Task: estimate the r²SCAN result for PtZn3 (I4/mmm).
Answer: root mean square Fermi speed 1.07 ×10⁶ m/s, coupling weighted logarithmic mean phonon energy 11 meV, coupling weighted root mean square phonon energy 13 meV, lambda times mean square phonon energy 66 meV², phonon energy below which half of lambda lies 10 meV and highest phonon energy 27 meV

Q: What does PBEsol + spin-orbit coupling give for A15 W$_3$Si?
A: The root mean square Fermi speed is 0.67 ×10⁶ m/s, the coupling weighted logarithmic mean phonon energy is 18 meV, the coupling weighted root mean square phonon energy is 20 meV, the lambda times mean square phonon energy is 190 meV², the phonon energy below which half of lambda lies is 16 meV and the highest phonon energy is 41 meV.